formula	system	theory	remark	energy of molecular adsorption, with negative values meaning bound [eV]
a-SiO$_{2}$ with an OH site density of 4.1 sites/nm²	trihydrido(trimethylamine)aluminium adsorbed on a full inhibitor layer of (dimethylamino)trimethylsilane (bound by SiMe3(NMe2) + H* → SiC3H9* + C2H7N; 2.8 per nm²), less one molecule per cell,, A = 1.45 nm² per cell	rev-vdW-DF2//r²SCAN+rVV10	not checked against measurements; one patch of a glass that a learned potential made; the slab has a lower form	-0.60
TiN (100), bare	H2 adsorbed on a full inhibitor layer of CF3COOH (bound by CF3COOH → C2O2F3* + ½ H2; 5.6 per nm²), A = 1.78 nm² per cell	optB88-vdW//r²SCAN+rVV10	r2SCAN+rVV10 missed its lab check on layers' densities and losses	-0.06
a-HfO$_{2}$ with an OH site density of 6.7 sites/nm²	tetraisopropoxohafnium adsorbed on a full inhibitor layer of bis(dimethylamino)dimethylsilane (bound by SiMe2(NMe2)2 + H* → SiC4H12N* + C2H7N; 1.7 per nm²), less one molecule per cell,, A = 1.19 nm² per cell	r²SCAN+rVV10	not checked against measurements; crowded by its periodic images; includes a rearrangement of the surface; one patch of a glass that a learned potential made	-1.83
bare ruthenium(0001)	bis(ethylcyclopentadienyl)ruthenium adsorbed on a full inhibitor layer of phenylphosphonic acid (bound by PhPO3H2 → PC6H6O3* + ½ H2; 1.9 per nm²), A = 1.57 nm² per cell	optB88-vdW//r²SCAN+rVV10	not checked against measurements	-1.25